DFT results

1. BeInAlSeS3 in P1: r2SCAN+rVV10 energy of mixing ΔE_mix (reference states: BeInAlSe₄ and BeInAlS₄, both in space group I-4) 3.820 meV atom⁻¹